At the DFT-LDA level, BaAu2VSe4 (I222) (spin-polarized, FM) shows a net magnetization of 0.13 μB/atom. According to DFT-LDA, BaSrHf2O6 (I-42m) (remark: doubtful) has a hole effective mass mh* harmonically averaged over directions of 2.326 mₑ. According to MS2, LuPt2Ni (P4/mmm) has a V/N of 15.3 Å3/atom. At the PET-OMat-S (machine-learned potential) level, MgGa2S2Se2 (P1) shows a V/N of 24.6 Å3/atom. According to HSE, Ni2Ag2In5Bi (P3m1) (-1.5% (0001) biaxial strain) has a V/N of 21.0 Å3/atom. At the GGA-PBEsol level, CdHg3Te4 (Pmn21) (-1.5% biaxial strain in the (001) plane) shows a V/N of 33.9 Å3/atom. At the HSE level, triniobium aluminide (P4/mmm) shows an average DOS within approximately ±0.2 eV of the Fermi level of 0.463 states/eV per atom. At the GGA-PBEsol level, Fe6N (P-31m) shows a net magnetization of 1.66 μB/atom.